First-principles data

tetragonal La5Cd2Sn (I4/mcm) | DFT-HSE06 | density of electronic states g(E) within roughly 0.4 eV on either side of the Fermi level 0.954 states/eV per atom
monoclinic TaNb2Ni2Al7 (Cm) | WC | density of electronic states g(E) within roughly 0.4 eV on either side of the Fermi level 0.612 states/eV per atom
orthorhombic ordered Hf0.5Zr0.5Ni4As2 (Cmmm), biaxial ε∥ = +2%, (100) plane | DFT-PBEsol | density of electronic states g(E) within roughly 0.4 eV on either side of the Fermi level 0.721 states/eV per atom | ΔE vs. the undeformed cell 9.533 meV per atom | average in-plane stress (tensile positive) 5.945 GPa
tetragonal Pd2AuMg (P42/mmc), +1.5% uniaxial strain parallel to [110] | DFT-PBEsol | density of electronic states g(E) within roughly 0.4 eV on either side of the Fermi level 0.307 states/eV per atom | ΔE vs. the undeformed cell 1.322 meV per atom | stress along the uniaxial loading direction (positive for tension) 2.119 GPa